Calculated properties

compound & symmetry & system & functional & result \\
\hline
Ag4WO4 & #139 & - & PET-OMat-S (machine-learned potential) & arithmetic mean of the Voigt and Reuss shear moduli 12.97 GPa; modulus of elasticity (Hill average) 37.21 GPa; C11 140.9 GPa; C12 104.5 GPa; C13 69.16 GPa; C33 111.8 GPa \\
Ba2ZrHfO6 & #123 & neutral O vacancy (V_O) (next to 2 Hf), 30 atoms/cell & PBE & theoretical widest gap in the density of states around EF 2.660 eV; theoretical electronic gap between occupied and empty levels 0.094 eV \\